Simulation summary

* Mn3WO6 (R-3): r²SCAN+U net magnetic moment μ 0.50 μ_B/atom
* Fe6Ge2Si (P-62m): DFT-r2SCAN net magnetic moment μ 1.46 μ_B/atom
* NiAs-type CrTe (P6_3/mmc): DFT-r2SCAN net magnetic moment μ 2.00 μ_B/atom; vs measured: saturation moment per atom = 1.2 μB (hexagonal pyrrhotite structure, 0 K)
* NiPtBi (P-3m1): r²SCAN+rVV10 net magnetic moment μ 0.12 μ_B/atom
* Ba3Gd2O7 (I4/mmm): DFT-r2SCAN net magnetic moment μ 1.00 μ_B/atom
* BaGdCo2O5 (P4/mmm): DFT-r2SCAN net magnetic moment μ 0.00 μ_B/atom
* Li2PaBr6 (P-31m): r²SCAN+rVV10 net magnetic moment μ 0.11 μ_B/atom
* α-Sr2Cu(BO3)2: DFT-r2SCAN net magnetic moment μ 0.09 μ_B/atom
* Y4C2Te (R-3m): r²SCAN+rVV10 net magnetic moment μ 0.04 μ_B/atom
* Co5Al6 (Immm): DFT-r2SCAN net magnetic moment μ 0.00 μ_B/atom
* Ba2LaCo2TaO8 (P4/mmm): DFT-r2SCAN net magnetic moment μ 0.00 μ_B/atom
* Cr4As3 (Cm): DFT-r2SCAN net magnetic moment μ 0.00 μ_B/atom